Calculated properties

## a Si dangling bond (backed by three C) near the interface of SiO2 on the polar faces of 4H-SiC, 0.8 Å into the 4H-SiC from interface 1, the Si face, (0001), of 4H-SiC against SiO2, total charge -1, reaction: Si-H + H in a bond of the channel → bare Si + H2
r2SCAN meta-GGA results
remark: one path at one site in one model; the bonds that change differ from those named; an end point may not be fully relaxed; the path dips below its end; the reactants have a lower arrangement; the same calculation in HSE06 missed its lab check
reaction energy: -0.75 eV

## normal Ga-O bond near the interface of a-Al2O3 on a-InGaZnO4, 2.3 Å into the amorphous InGaZnO4 from interface 1, total charge 0, reaction: among the atoms of Ga-O + H2, a step that breaks Ga-O, In-O, In-O, In-O, Zn-O, Zn-O, Zn-O, O-Al and H-H and forms In-O, In-O, Zn-O, Zn-H, Zn-O, O-H and O-Al
r²SCAN+rVV10 results
remark: one path at one site in one model; may include a change elsewhere in the stack; not checked against measurements
reaction energy: 0.70 eV

## vacant O site near the boundary between non-crystalline SiO2 and non-crystalline InGaZnO4, 1.3 Å into the amorphous SiO2 from interface 2, total charge +1, reaction: among the atoms of Si-H-Si, a step that breaks In-O, Zn-O, Zn-O, O-Si and Si-H and forms In-O, Zn-O, Si-Si and O-H
r2SCAN meta-GGA results
remark: one path at one site in one model; the products have a lower arrangement; not checked against measurements
reaction energy: 2.85 eV

## normal Zr-O bond near the interface of a-ZrO2 on a-SiO2, 2.1 Å into the amorphous ZrO2 from interface 1, total charge 0, reaction: Zr-O + H2O → Zr-OH + H-O
RPBE results
remark: one path at one site in one model; the bonds that change differ from those named; an end point may not be fully relaxed; may include a change elsewhere in the stack; the path dips below its end; not checked against measurements
reaction energy: 1.02 eV

## normal Hf-O bond near the interface of a-HfO2 on a-SiO2, 2.1 Å into the amorphous HfO2 from interface 1, total charge 0, reaction: among the atoms of Hf-O + H2O, a step that breaks Hf-O, Hf-O, Hf-O and O-H and forms Hf-O, Hf-O, Hf-O, Hf-O, Hf-O and O-H
r²SCAN+rVV10 results
remark: one path at one site in one model; not checked against measurements
reaction energy: 1.43 eV

## N dangling bond (backed by two Ga and one Al) near the interface of Si3N4 on the polar faces of Al0.25Ga0.75N, 1.0 Å into the Al0.25Ga0.75N from interface 2, the N face, (000-1), of Al0.25Ga0.75N against Si3N4, total charge 0, reaction: N-H + H′2 → N-H′ + HH′
r²SCAN+rVV10 results
remark: one path at one site in one model; an end point may not be fully relaxed; the path dips below its end; not checked against measurements
reaction energy: 0.00 eV

## N dangling bond bonded to three Ga, close to the interface of Si3N4 on polar GaN faces, 0.8 Å into the GaN from interface 2, the N face, (000-1), of GaN against Si3N4, total charge 0, reaction: N-H + H′2 → N-H′ + HH′
HISS results
remark: one path at one site in one model; an end point may not be fully relaxed; the path dips below its start; not checked against measurements
reaction energy: 0.00 eV

## As dangling bond with one As, one Ga and one In back-bond near the Al2O3/As-terminated In0.5Ga0.5As(001) interface, 1.3 Å into the In0.5Ga0.5As from interface 1, the upper As-terminated (001) face of In0.5Ga0.5As against Al2O3, total charge 0, reaction: As-H + H2O → As-OH + H2
HISS results
remark: one path at one site in one model; an end point may not be fully relaxed; not checked against measurements
reaction energy: 0.69 eV

## a regular Si-O bond near the interface of nitrided SiO2 on Si(001), 0.9 Å into the amorphous SiO2 from interface 1, total charge 0, reaction: among the atoms of Si-O + H2, a step that breaks H-H and forms Si-H and O-H
HSE06 hybrid DFT results
remark: one path at one site in one model; not checked against measurements
reaction energy: 2.29 eV

## Si4O5N2 on Si(001), Si dangling bond (backed by three Si, a model of the Pb1 centre) near the interface, 1.0 Å into the Si from interface 2, total charge 0, reaction: among the atoms of Si-F + H2O, a step that breaks Si-F and Si-O and forms Si-O and Si-F
r2SCAN meta-GGA results
remark: one path at one site in one model; not checked against measurements
reaction energy: 0.82 eV

## oxygen atom at a regular site near the amorphous HfO2/amorphous InGaZnO4 interface, 3.3 Å into the amorphous HfO2 from interface 2, total charge +1, reaction: O-H → H on another O, sought towards the channel's middle
r2SCAN meta-GGA results
remark: one path at one site in one model; the reactants have a lower arrangement; the products have a lower arrangement; not checked against measurements
reaction energy: -0.09 eV

## Si DB (back bonds: 2 Ge, 1 O) near the HfO2/SiO2/Si0.75Ge0.25(001) interface (Si0.75Ge0.25 pseudomorphic to Si), 0.4 Å into the Si0.75Ge0.25 from interface 4, the lower (001) face of Si0.75Ge0.25 against SiO2, total charge 0, reaction: among the atoms of Si• + H2S, a step that breaks Hf-S and forms Si-S and Hf-H
r²SCAN+rVV10 results
remark: one path at one site in one model; not checked against measurements
reaction energy: 0.45 eV

## normal Ga-O bond near the interface of a-HfO2 on a-InGa3Zn2O8, 1.6 Å into the amorphous InGa3Zn2O8 from interface 2, total charge 0, reaction: among the atoms of Ga-O + H2, a step that breaks Ga-O, In-O, In-O, Hf-O, Hf-H and H-H and forms In-H, O-Hf and O-H
RPBE results
remark: one path at one site in one model; the reactants have a lower arrangement; the products have a lower arrangement; not checked against measurements
reaction energy: 1.18 eV

## threefold-coordinated As atom (two Ga neighbors, one Al neighbor, one dangling bond) near the Al2O3/As-terminated GaAs(001) interface, 1.0 Å into the GaAs from interface 2, the lower As-terminated (001) face of GaAs against Al2O3, total charge 0, reaction: As• + H2O → As-OH + H
r2SCAN meta-GGA results
remark: one path at one site in one model; the released atom ends up bonded, not free; an end point may not be fully relaxed; the path dips below its start; the reactants have a lower arrangement; the products have a lower arrangement; not checked against measurements
reaction energy: 1.04 eV

## O vacancy in the interfacial region of orthorhombic Hf0.5Zr0.5O2(100) on amorphous SiO2, 0.6 Å into the amorphous SiO2 from interface 1, total charge 0, reaction: among the atoms of the O vacancy + H2, a step that breaks Zr-H, Hf-H and Si-H and forms Zr-H, Hf-H and Si-H
r2SCAN meta-GGA results
remark: one path at one site in one model; not checked against measurements
reaction energy: 0.00 eV

## SiO2 on Si0.75Ge0.25(001) strained to Si, Si dangling bond (backed by two Si and one Ge, a model of the Pb1 centre) near the interface, 1.0 Å into the Si0.75Ge0.25 from interface 1, total charge 0, reaction: Si• + HF → Si-F + H
RPBE results
remark: one path at one site in one model; an end point may not be fully relaxed; the path dips below its start; not checked against measurements
reaction energy: 0.68 eV

## regular Si-O bond near the interface of HfO2/SiO2 on Si(001), 1.7 Å into the amorphous SiO2 from interface 1, the upper (001) face of Si against SiO2, total charge 0, reaction: among the atoms of Si-O + H2, a step that breaks Hf-H and H-H and forms O-H and Si-H
HISS results
remark: one path at one site in one model; not checked against measurements
reaction energy: 2.02 eV

## a regular In-O bond near the interface of amorphous Al2O3 on amorphous In3GaZn2O8, 1.7 Å into the amorphous In3GaZn2O8 from interface 1, total charge 0, reaction: among the atoms of In-O + HF, a step that breaks In-O, Zn-O, O-Al and O-H and forms Ga-F, In-O, In-O and O-H
HISS results
remark: one path at one site in one model; not checked against measurements
reaction energy: -1.02 eV

## N dangling bond (backed by three Ga) near the interface of Al2O3 on GaN(0001), 1.1 Å into the GaN from interface 2, the N face, (000-1), of GaN against Al2O3, total charge 0, reaction: among the atoms of N• + H2, a step that breaks N-H and forms N-H
r²SCAN+rVV10 results
remark: one path at one site in one model; not checked against measurements
reaction energy: 0.00 eV

## vacant O site near the boundary between non-crystalline HfO2 and non-crystalline InGaZn4O7, 6.6 Å into the amorphous InGaZn4O7 from interface 2, total charge +1, reaction: H in the O vacancy → the vacancy + H on a nearby anion
r2SCAN meta-GGA results
remark: one path at one site in one model; an end point may not be fully relaxed; the path dips below its start; the products have a lower arrangement; not checked against measurements
reaction energy: 0.36 eV

## a regular Zn-O bond near the interface of amorphous Al2O3 on amorphous InGaZn4O7, 0.2 Å into the amorphous Al2O3 from interface 1, total charge 0, reaction: among the atoms of Zn-O + HF, a step that breaks Zn-O, O-H, O-Al, Al-O, Al-O, Al-O, Al-O and F-H and forms Ga-O, O-Al, O-Al, O-Al, Al-O, Al-F, Al-O, Al-O, Al-O, Al-F, Al-O and O-H
HSE06 hybrid DFT results
remark: one path at one site in one model; an end point may not be fully relaxed; may include a change elsewhere in the stack; the path dips below its start; the products have a lower arrangement; not checked against measurements
reaction energy: -0.67 eV

## regular Ga-O bond near the interface of amorphous Al2O3 on β-Ga2O3(-201), 1.8 Å into the β-Ga2O3 from interface 1, total charge 0, reaction: Ga-O + H2 → Ga-H + H-O
HISS results
remark: one path at one site in one model; the reactants have a lower arrangement; the products have a lower arrangement; not checked against measurements
reaction energy: 0.90 eV